DFT results

| Crystal | Space group | Case | Functional | Remark | Substitution energy [eV] |
|---|---|---|---|---|---|
| Mg2GeO4 | Fd-3m | Si substituting for O, 1 in 32 | HSE06 | - | 10.1 |
| Ba₂MgAu₄Si₃ | P-4m2, no. 115 | Al dopant on a Si site (Al_Si) (4-fold site), 1 in every 12 substituted | PBEsol | - | -0.2 |
| LaRu₂In₂B | P4/mmm, no. 123 | C dopant on a B site (C_B), 1 in every 4 substituted | PET-OMat-S (machine-learned potential) | - | 1.0 |
| delafossite AgInO₂ | - | Sb dopant on an Ag site (Sb_Ag), 1 in every 7 substituted | HSE06 | doubtful: it includes the strain energy of another functional's geometry | 0.6 |
| InAsS₄ | I-4, no. 82 | Ge dopant on an As site (Ge_As), 1 in every 5 substituted | r2SCAN | - | 0.2 |
| Sr₂GeTe₄ | Ama2, no. 40 | Sb dopant on a Te site (Sb_Te) (site 3 of 3), 1 in every 16 substituted | r2SCAN | - | 1.8 |
| Sc₅Si₃ | P6₃/mcm, no. 193 | Ti dopant on a Sc site (Ti_Sc) (8-fold site), 1 in every 30 substituted | PBEsol | - | 0.2 |
| monoclinic WO₃ | P2₁/c, no. 14 | Sn dopant on a W site (Sn_W) (site 1 of 2), 1 in every 8 substituted | LDA | doubtful: it includes the strain energy of another functional's geometry | 6.4 |